DFT results

rhombohedral HgZnSeTe [No. 160] / GGA-PBEsol (remark: without LO-TO splitting) / highest zone-center phonon frequency 206 cm⁻¹
orthorhombic Co3Ni5 [No. 25] / WC (remark: doubtful: it includes the strain energy of another functional's geometry) / formation energy 0.00 eV per atom
triclinic C6Al2Cl10N2S4 [No. 2], at p = 2 GPa / PET-OMAD-S+D3(BJ) (machine-learned potential) (remark: without LO-TO splitting) / highest zone-center phonon frequency 1528 cm⁻¹
Ni4Cu5Sn3 [P3m1], +1% biaxial strain in the (11-20) plane / r²SCAN / strain normal to the (11-20) plane -0.961 %
rhombohedral MgZn4Se2Te3 [No. 160] / MACE-MPA-0 (machine-learned potential) / lowest optical phonon at the zone centre (negative if imaginary) 28.00 cm⁻¹
tetragonal Sc5Zn4Al [No. 123] / HSE / elastic constant C33 112.2 GPa / elastic constant C44 82.36 GPa / Poisson's ratio (Hill average) 0.225 / longitudinal speed of sound in a polycrystal 5.774 km/s / transverse speed of sound in a polycrystal 3.441 km/s / elastic Debye temperature 425.5 K
orthorhombic InGa4P2Sb3 [No. 44] / PET-MAD-S 1.6 (machine-learned potential) / elastic Debye temperature 279.4 K
monoclinic C8H10N2 [No. 14], at p = 8 GPa / r²SCAN+D3(BJ) / hole mass (harmonic mean over directions) 1.192 m_e
tetragonal PbCdSeTe [No. 115] / r²SCAN / density 5.809 g/cm³ / mean distance to the nearest neighbour 2.827 Å / lattice constant a 4.664 Å / lattice constant c 13.83 Å / mean distance from the Pb site to its 4 nearest neighbours 3.045 Å
monoclinic RbSc5Te4Se4 [No. 8], (001) biaxial strain, ε = +2.4% / r²SCAN / theoretical band gap 1.04 eV
monoclinic TeAsI [No. 11], (100) biaxial strain, ε = +2.4% / HLE16 / theoretical smallest direct gap 1.194 eV
CoNi4Ru2Si4 [P3m1] / GGA-PBEsol / density 7.739 g/cm³ / mean distance to the nearest neighbour 2.350 Å / lattice constant a 3.891 Å / lattice constant c 9.952 Å / mean distance from the Si site to its first shell of neighbours 2.483 Å
orthorhombic Mg4Sn3 [No. 71], at p = 1 GPa / GGA-PBEsol / density of states within about 0.2 eV of the Fermi level 0.398 states/eV per atom
monoclinic Hf2ReS3Se3 [No. 8] / rVV10 / density of states within about 0.2 eV of the Fermi level 0.246 states/eV per atom
ErZrCo2 [Amm2] / GGA-PBEsol / volume 16.9 Å³ per atom
TaPd6Zn [P4/mmm], at 6 GPa / r²SCAN / volume 14.5 Å³ per atom